First-principles data

Within r2SCAN meta-GGA, Ca1 H7 Zr2 (I41md) is found to have a magnetization M of 0.00 μ_B/atom.
C2 Mg3 O7 (P-62m) was studied in HSEsol, where its magnetization M equals 0.00 μ_B/atom.
Within r2SCAN meta-GGA, F12 In2 P1 Pa1 (R-3) is found to have a magnetization M of 0.00 μ_B/atom.
B1 Be3 Co3 P2 (P-62m) was studied in r2SCAN meta-GGA, where its magnetization M equals 0.00 μ_B/atom.